DFT results

* β-Al0.25In0.25Ga1.5O3/β-In0.5Ga1.5O3 on β-Al0.25In0.25Ga1.5O3(010): a dielectric-dependent hybrid+SOC electron barrier from β-Al0.25In0.25Ga1.5O3 into β-In0.5Ga1.5O3 -0.462 eV, theoretical bandgap of β-Al0.25In0.25Ga1.5O3 4.94 eV, theoretical bandgap of β-In0.5Ga1.5O3 4.46 eV